Computed values

When Ge2 Ru2 Zr1 (space group I4/mmm, #139) is calculated with r2SCAN, the formation enthalpy is -0.49 eV atom⁻¹.
We ran r2SCAN on Al1 Sn1 Ta3 Zr1 (space group Aem2, #39) ((1+1) SL) and found that its formation enthalpy is -0.06 eV atom⁻¹.
When Co3 Ir3 Ti2 (space group R-3m, #166) ((2+2) SL) is calculated with SevenNet-l3i5 (machine-learned potential), the formation enthalpy is -0.49 eV atom⁻¹.
We ran HSE06 on Hf1 Ni4 Si4 Zr1 (space group Cmmm, #65) ((1+1) SL) (remark: doubtful: it includes the strain energy of another functional's geometry) and found that its formation enthalpy is -0.85 eV atom⁻¹.
We ran r2SCAN+SOC on VMo2 (space group P-3m1) (remark: doubtful: it includes the strain energy of another functional's geometry) and found that its formation enthalpy is -0.12 eV atom⁻¹.
When Nb1 Ni2 (space group Immm, #71) is calculated with SevenNet-0 (machine-learned potential), the formation enthalpy is -0.23 eV atom⁻¹.
When C1 Pt3 Sr1 (space group P4mm, #99) is calculated with revTPSS (remark: doubtful: it includes the strain energy of another functional's geometry), the formation enthalpy is -0.14 eV atom⁻¹.
We ran r2SCAN on CrB-type VB (space group Cmcm) and found that its formation enthalpy is -0.91 eV atom⁻¹. As measured, it has a formation enthalpy of -138.49 kJ/mol (298 K).
When Hg1 In4 S2 Se1 (space group P2/m, #10) is calculated with r2SCAN, the formation enthalpy is -0.41 eV atom⁻¹.
When Ge3 Mo1 Si1 W1 (space group Cm, #8) ((2+2) SL) is calculated with PET-MAD-S 1.6 (machine-learned potential), the formation enthalpy is -0.06 eV atom⁻¹.
We ran PBEsol on Sn1 Ti3 (space group Pm-3n, #223) and found that its formation enthalpy is -0.35 eV atom⁻¹.
When PdPtTe2 (space group P-6m2) (4 + 4 superlattice) is calculated with rev-vdW-DF2 (remark: doubtful: it includes the strain energy of another functional's geometry), the formation enthalpy is -0.16 eV atom⁻¹.
We ran PBEsol on LiBaCaCuO4 (space group Pmmm) (1 + 1 superlattice) and found that its formation enthalpy is -1.98 eV atom⁻¹.
When B1 C1 Cr4 (space group P4/mbm, #127) ((2+2) SL) is calculated with HSE06, the formation enthalpy is 0.52 eV atom⁻¹.
We ran LAK on Zr2TeSe (space group P21/c) (2 + 2 superlattice) (remark: doubtful: it includes the strain energy of another functional's geometry) and found that its formation enthalpy is -1.05 eV atom⁻¹.
When HfZrTiN (space group Cm) (2 + 2 superlattice) is calculated with PBEsol, the formation enthalpy is -1.01 eV atom⁻¹.
When Cr2 Fe2 Ga1 In1 Ru2 (space group P-4m2, #115) ((1+1) SL) is calculated with SevenNet-0 (machine-learned potential), the formation enthalpy is -0.02 eV atom⁻¹.
We ran SevenNet-l3i5 (machine-learned potential) on C2 Cs1 N2 Rb1 (space group Pm, #6) ((1+1) SL) and found that its formation enthalpy is -0.30 eV atom⁻¹.
We ran rev-vdW-DF2 on S4 V1 W1 (space group Cmm2, #35) and found that its formation enthalpy is -0.99 eV atom⁻¹.
We ran PET-OMat-S (machine-learned potential) on RuWCo2 (space group P2/m) (4 + 4 superlattice) and found that its formation enthalpy is 0.06 eV atom⁻¹.
We ran PBEsol on Ca1 Ge1 Ir1 Pt1 Si1 (space group P21/m, #11) ((2+2) SL) and found that its formation enthalpy is -0.87 eV atom⁻¹.
We ran LDA on Co1 Ir1 Sc2 (space group Fm-3m, #225) (remark: doubtful: it includes the strain energy of another functional's geometry) and found that its formation enthalpy is -0.76 eV atom⁻¹.
When Se1 Te1 Zr4 (space group C2/m, #12) is calculated with SevenNet-0 (machine-learned potential), the formation enthalpy is -0.68 eV atom⁻¹.
When Fe1 Li1 Sn1 Ta1 (space group F-43m, #216) is calculated with PBEsol, the formation enthalpy is -0.23 eV atom⁻¹.
When Pd4TeS (space group P-6m2) (1 + 1 superlattice) is calculated with PET-MAD-S 1.6 (machine-learned potential), the formation enthalpy is -0.15 eV atom⁻¹.
We ran r2SCAN on Ba2 Ga1 Hg3 Sr2 (space group Pmm2, #25) ((1+1) SL) and found that its formation enthalpy is -0.50 eV atom⁻¹.
When Hg1 Se1 Sn1 (space group Cmme, #67) is calculated with SCAN (remark: doubtful: it includes the strain energy of another functional's geometry), the formation enthalpy is -0.24 eV atom⁻¹.
When In2Au4BiSb (space group Amm2) (1 + 1 superlattice) is calculated with r2SCAN, the formation enthalpy is -0.12 eV atom⁻¹.
When B3 Co1 Hf1 (space group Cmcm, #63) is calculated with vdW-DF2, the formation enthalpy is -0.51 eV atom⁻¹.
We ran HSE06 on Ta1 Ti1 W2 (space group P4/mmm, #123) ((1+1) SL) (remark: doubtful: it includes the strain energy of another functional's geometry) and found that its formation enthalpy is 0.05 eV atom⁻¹.
We ran PET-OMat-S (machine-learned potential) on Cr2 Te4 Ti1 (space group C2/m, #12) and found that its formation enthalpy is -0.36 eV atom⁻¹.
When B19 TiAu (space group Pmma, #51) is calculated with PBEsol, the formation enthalpy is -0.44 eV atom⁻¹.